Within rev-vdW-DF2, SiH adsorbed on Si-terminated tetragonal MoSi2(112) (in-plane cell area 1.24 nm²) (remark: not checked against measurements; may be far too high, as forms that rebuild the surface were set aside) is found to have a mean reaction energy per adsorbate for forming the adlayer from SiH4(g) and H2(g), at 4.8 nm⁻² of -0.34 eV.

atomic Al adsorbed on Al/Ru-terminated RuAl(110) (in-plane cell area 1.01 nm²) was studied in r²SCAN+rVV10//rev-vdW-DF2 (remark: not checked against measurements; the slab's lower magnetic state isn't used), where its average formation energy per adsorbate at a coverage of 11.8 nm⁻², relative to bulk Al equals -0.83 eV and its average formation energy per adsorbate at a coverage of 15.8 nm⁻², relative to bulk Al equals -0.66 eV.

an adsorbed layer of chlorine atoms on the Si termination of C49-TiSi2(021) (lattice constants a < c < b) (in-plane cell area 1.36 nm²) was studied in rev-vdW-DF2 (remark: not checked against measurements), where its E_f per adsorbate at 0.7 nm⁻² (average, referenced to Cl2(g)) equals -2.36 eV, its E_f per adsorbate at 3.7 nm⁻² (average, referenced to Cl2(g)) equals -2.32 eV, its E_f per adsorbate at 5.2 nm⁻² (average, referenced to Cl2(g)) equals -2.24 eV and its E_f per adsorbate at 7.4 nm⁻² (average, referenced to Cl2(g)) equals -2.13 eV.

an adsorption layer of NH2 on the (10-11) facet of epsilon-phase TaN with nitrogen termination (in-plane cell area 1.12 nm²) was studied in rev-vdW-DF2 (remark: not checked against measurements), where its mean reaction energy per adsorbate for forming the adlayer from NH3(g) and H2(g), at 0.9 nm⁻² equals -1.95 eV, its mean reaction energy per adsorbate for forming the adlayer from NH3(g) and H2(g), at 3.6 nm⁻² equals -1.90 eV, its mean reaction energy per adsorbate for forming the adlayer from NH3(g) and H2(g), at 7.1 nm⁻² equals -1.48 eV, its mean reaction energy per adsorbate for forming the adlayer from NH3(g) and H2(g), at 8.9 nm⁻² equals -1.24 eV, its mean reaction energy per adsorbate for forming the adlayer from NH3(g) and H2(g), at 9.8 nm⁻² equals -1.09 eV and its mean reaction energy per adsorbate for forming the adlayer from NH3(g) and H2(g), at 10.7 nm⁻² equals -0.94 eV.

F adatom layer on NiAl(110) terminated by both Al and Ni atoms (in-plane cell area 0.94 nm²) was studied in rev-vdW-DF2 (remark: not checked against measurements; lies above a mixture of thinner and denser layers in rev-vdW-DF2), where its E_f per adsorbate at 4.3 nm⁻² (average, referenced to F2(g)) equals -3.79 eV, its E_f per adsorbate at 6.4 nm⁻² (average, referenced to F2(g)) equals -3.74 eV, its E_f per adsorbate at 8.5 nm⁻² (average, referenced to F2(g)) equals -3.75 eV and its E_f per adsorbate at 10.7 nm⁻² (average, referenced to F2(g)) equals -3.76 eV.

an overlayer of CH3C on the Mo/N-terminated (001) surface of β-Mo2N (in-plane cell area 1.08 nm²) was studied in r²SCAN+rVV10//rev-vdW-DF2 (remark: not checked against measurements), where its mean reaction energy per adsorbate for forming the adlayer from CH4(g) and H2(g), at 0.9 nm⁻² equals 1.09 eV, its mean reaction energy per adsorbate for forming the adlayer from CH4(g) and H2(g), at 1.9 nm⁻² equals 1.22 eV, its mean reaction energy per adsorbate for forming the adlayer from CH4(g) and H2(g), at 2.8 nm⁻² equals 1.29 eV, its mean reaction energy per adsorbate for forming the adlayer from CH4(g) and H2(g), at 4.6 nm⁻² equals 1.42 eV, its mean reaction energy per adsorbate for forming the adlayer from CH4(g) and H2(g), at 5.6 nm⁻² equals 1.49 eV and its mean reaction energy per adsorbate for forming the adlayer from CH4(g) and H2(g), at 6.5 nm⁻² equals 1.72 eV.

an adlayer of CuCp on Al-terminated θ-CuAl2(001) (in-plane cell area 1.83 nm²) was studied in rev-vdW-DF2 (remark: not checked against measurements), where its average formation energy per adsorbed species at 0.5 per square nanometre, referred to solid copper and the gases CH4 and H2 equals 5.33 eV, its average formation energy per adsorbed species at 1.6 per square nanometre, referred to solid copper and the gases CH4 and H2 equals 5.27 eV, its average formation energy per adsorbed species at 2.7 per square nanometre, referred to solid copper and the gases CH4 and H2 equals 5.24 eV and its average formation energy per adsorbed species at 3.3 per square nanometre, referred to solid copper and the gases CH4 and H2 equals 5.41 eV.

Within rev-vdW-DF2, an adlayer of TiCp on Si-terminated TiSi(210) (axes b < c < a) (1.95 nm² cell) (remark: not checked against measurements) is found to have an average formation energy per adsorbed species at 3.6 per square nanometre, referred to solid titanium and the gases CH4 and H2 of 4.22 eV.

an atomic O adlayer on the Sc/Si-terminated ScSi(010) surface (c < a < b) (in-plane cell area 1.16 nm²) was studied in RPBE//rev-vdW-DF2 (remark: not checked against measurements; the surface itself rearranges; lies above a mixture of thinner and denser layers in rev-vdW-DF2; the program warned about an electronic state), where its E_f per adsorbate at 2.6 nm⁻² (average, referenced to O2(g)) equals -3.69 eV, its E_f per adsorbate at 9.5 nm⁻² (average, referenced to O2(g)) equals -3.72 eV and its E_f per adsorbate at 12.0 nm⁻² (average, referenced to O2(g)) equals -3.77 eV.

an adlayer of CH3C on Rh(111) (1.01 nm² cell) was studied in RPBE//rev-vdW-DF2 (remark: a forced packing, past saturation), where its mean reaction energy per adsorbate for forming the adlayer from CH4(g) and H2(g), at 10.9 nm⁻² equals 2.71 eV and its mean reaction energy per adsorbate for forming the adlayer from CH4(g) and H2(g), at 11.9 nm⁻² equals 3.04 eV.

an adlayer of atomic O on Si-terminated PtSi(011) (axes b < a < c) (1.58 nm² cell) was studied in optB88-vdW//rev-vdW-DF2 (remark: not checked against measurements; the surface itself rearranges), where its E_f per adsorbate at 5.1 nm⁻² (average, referenced to O2(g)) equals -3.12 eV.

Within rev-vdW-DF2, adsorbed NH on the (0001) surface of ruthenium (in-plane cell area 1.02 nm²) is found to have a mean reaction energy per adsorbate for forming the adlayer from NH3(g) and H2(g), at 1.0 nm⁻² of -0.81 eV, a mean reaction energy per adsorbate for forming the adlayer from NH3(g) and H2(g), at 3.9 nm⁻² of -0.72 eV, a mean reaction energy per adsorbate for forming the adlayer from NH3(g) and H2(g), at 5.9 nm⁻² of -0.58 eV, a mean reaction energy per adsorbate for forming the adlayer from NH3(g) and H2(g), at 7.9 nm⁻² of -0.53 eV, a mean reaction energy per adsorbate for forming the adlayer from NH3(g) and H2(g), at 9.8 nm⁻² of -0.44 eV and a mean reaction energy per adsorbate for forming the adlayer from NH3(g) and H2(g), at 11.8 nm⁻² of -0.29 eV.

the N/ZrSi2(021) adatom layer (Si-terminated substrate, axes c < a < b) (in-plane cell area 0.92 nm²) was studied in RPBE//rev-vdW-DF2 (remark: not checked against measurements; the surface itself rearranges), where its E_f per adsorbate at 17.5 nm⁻² (average, referenced to N2(g)) equals -0.58 eV and its E_f per adsorbate at 18.6 nm⁻² (average, referenced to N2(g)) equals -0.57 eV.

Within rev-vdW-DF2, C adatom layer on Ti5Si3(0001) terminated by both Si and Ti atoms (in-plane cell area 1.44 nm²) (remark: not checked against measurements; the surface itself rearranges; lies above a mixture of thinner and denser layers in rev-vdW-DF2; the program warned about an electronic state) is found to have a mean reaction energy per adsorbate for forming the adlayer from CH4(g) and H2(g), at 12.5 nm⁻² of 1.27 eV.

a layer of adsorbed SiF on silicon-terminated CoSi2 (111) (in-plane cell area 1.12 nm²) was studied in RPBE//rev-vdW-DF2 (remark: not checked against measurements; the surface itself rearranges; at best metastable in rev-vdW-DF2), where its adlayer formation energy per adsorbate at 13.5 nm⁻², from HF(g), SiH4(g) and H2(g) equals -0.56 eV.

an adlayer of C2H5 on Al-terminated Al3Ta(110) (1.4 nm² cell) was studied in rev-vdW-DF2 (remark: not checked against measurements), where its mean reaction energy per adsorbate for forming the adlayer from CH4(g) and H2(g), at 0.7 nm⁻² equals 1.00 eV, its mean reaction energy per adsorbate for forming the adlayer from CH4(g) and H2(g), at 2.2 nm⁻² equals 1.03 eV, its mean reaction energy per adsorbate for forming the adlayer from CH4(g) and H2(g), at 2.9 nm⁻² equals 1.04 eV, its mean reaction energy per adsorbate for forming the adlayer from CH4(g) and H2(g), at 4.3 nm⁻² equals 1.06 eV, its mean reaction energy per adsorbate for forming the adlayer from CH4(g) and H2(g), at 5.0 nm⁻² equals 1.11 eV and its mean reaction energy per adsorbate for forming the adlayer from CH4(g) and H2(g), at 5.7 nm⁻² equals 1.19 eV.